rutile GeO2 in P42/mnm, Nb on Ge's site, net spin 0 μB at charge +1 and 1 μB at charge 0 / DFT-r2SCAN (remark: such values missed their lab check) / PL FWHM (0 K, hole capture, initial charge 0): 0.56 eV
wurtzite aluminium nitride in No. 186, Hf substituting for Al, net spin 1 μB at charge 0 and 2 μB at charge -1 / DD-r²SCAN (remark: the spin is unsure; such values missed their lab check) / PL FWHM (0 K, hole capture, initial charge -1): 0.52 eV
diamond cubic elemental silicon in No. 227, pair made of a substitutional Pt atom and a substitutional S atom, net spin 0 μB at charge +2 and 1 μB at charge +1 / HISS (remark: such values missed their lab check) / spectral width of the emission at T = 0 K (e⁻ capture, initial q = +2): 0.13 eV / PL FWHM (0 K, hole capture, initial charge +1): 0.13 eV
diamond-cubic germanium, pair made of a substitutional P atom and a substitutional P atom, net spin 1 μB at charge +1 and 0 μB at charge 0 / DFT-HSE06 (remark: the pair isn't bound at some charges; such values missed their lab check) / spectral width of the emission at T = 0 K (e⁻ capture, initial q = +1): 0.11 eV / PL FWHM (0 K, hole capture, initial charge 0): 0.11 eV
4H-carborundum, pair made of Ti substituting for Si and a Si vacancy, on the hexagonal site of Si and the quasi-cubic site of Si, net spin 3 μB at charge -1 and 2 μB at charge -2 / HISS (remark: the same atoms are lower as another defect; the spin is unsure; such values missed their lab check) / spectral width of the emission at T = 0 K (e⁻ capture, initial q = -1): 0.29 eV / PL FWHM (0 K, hole capture, initial charge -2): 0.38 eV
bixbyite indium sesquioxide in No. 206, Ru substituting for In, on the In site with 6 O neighbours at a mean 2.18 Å, net spin 3 μB at charge +2 and 2 μB at charge +1 / HISS (remark: the host also self-traps holes; such values missed their lab check) / PL FWHM (0 K, hole capture, initial charge +1): 0.48 eV
monoclinic HfO2 in P21/c, interstitial H next to interstitial O, net spin 1 μB at charge -2 and 0 μB at charge -3, in a metastable form at charge -2 / DD-r²SCAN (remark: one charge is never the lowest (negative U); the pair isn't bound at some charges; the host also self-traps holes; such values missed their lab check) / PL FWHM (0 K, hole capture, initial charge -3): 0.57 eV
MgO in Fm-3m, Re on Mg's site, net spin 3 μB at charge +2 and 2 μB at charge +1 / HISS (remark: such values missed their lab check) / PL FWHM (0 K, hole capture, initial charge +1): 0.76 eV
zinc-blende GaP in F-43m, Ni on Ga's site, net spin 3 μB at charge 0 and 2 μB at charge -1 / DFT-HSE06 (remark: such values missed their lab check) / spectral width of the emission at T = 0 K (e⁻ capture, initial q = 0): 0.15 eV
zinc-blende SiGe in F-43m, vacancy of Si next to interstitial H, an ordered alloy, net spin 2 μB at charge -1 and 1 μB at charge -2 / DFT-HSE06 (remark: the spin is unsure; such values missed their lab check) / PL FWHM (0 K, hole capture, initial charge -2): 0.11 eV
wurtzite GaN in P63mc, Fe on Ga's site next to interstitial N, net spin 3 μB at charge +1 and 4 μB at charge 0, in a metastable form at charge +1 / DD-r²SCAN (remark: may be a broken-symmetry spin state; such values missed their lab check) / spectral width of the emission at T = 0 K (e⁻ capture, initial q = +1): 0.46 eV / PL FWHM (0 K, hole capture, initial charge 0): 0.45 eV
zinc-blende gallium monoarsenide, Ir substituting for Ga, net spin 0 μB at charge +2 and 1 μB at charge +1 / DFT-r2SCAN (remark: such values missed their lab check) / spectral width of the emission at T = 0 K (e⁻ capture, initial q = +2): 0.11 eV
indium gallium zinc oxide (InGaZnO4) in No. 10, pair made of Li substituting for Zn and N substituting for O, with its cations ordered, on the O site with 2 Ga + 2 Zn neighbours at a mean 2.03 Å, net spin 1 μB at charge -1 and 0 μB at charge -2 / DFT-r2SCAN (remark: the pair isn't bound at some charges; one charge would lose its carrier to a band; such values missed their lab check) / PL FWHM (0 K, hole capture, initial charge -2): 0.42 eV
corundum (aluminium oxide), pair made of Y substituting for Al and an O vacancy, net spin 0 μB at charge +2 and 1 μB at charge +1, in a metastable form at charge +2 / DD-r²SCAN (remark: such values missed their lab check) / spectral width of the emission at T = 0 K (e⁻ capture, initial q = +2): 0.74 eV / PL FWHM (0 K, hole capture, initial charge +1): 0.76 eV
zinc-blende indium monophosphide in No. 216, Sb substituting for In, net spin 0 μB at charge +2 and 1 μB at charge +1 / DFT-r2SCAN (remark: such values missed their lab check) / PL FWHM (0 K, hole capture, initial charge +1): 0.18 eV
C in Fd-3m, Zn on C's site, net spin 2 μB at charge 0 and 1 μB at charge -1 / HISS (remark: the spin is unsure; such values missed their lab check) / spectral width of the emission at T = 0 K (e⁻ capture, initial q = 0): 0.27 eV / PL FWHM (0 K, hole capture, initial charge -1): 0.26 eV
hafnium zirconate (HfZrO4) in No. 7, pair made of Sc substituting for Hf and an O vacancy, on the O site with 2 Hf + 2 Zr neighbours at a mean 2.19 Å, net spin 1 μB at charge 0 and 0 μB at charge -1, in a metastable form at charge 0 / DD-r²SCAN (remark: the host also self-traps holes; such values missed their lab check) / PL FWHM (0 K, hole capture, initial charge -1): 0.50 eV
β-trisilicon tetranitride, pair made of C substituting for Si and C substituting for Si, net spin 0 μB at charge 0 and 1 μB at charge -1, in a metastable form at charge -1 / DFT-r2SCAN (remark: one charge is never the lowest (negative U); the pair isn't bound at some charges; such values missed their lab check) / spectral width of the emission at T = 0 K (e⁻ capture, initial q = 0): 0.53 eV / PL FWHM (0 K, hole capture, initial charge -1): 0.80 eV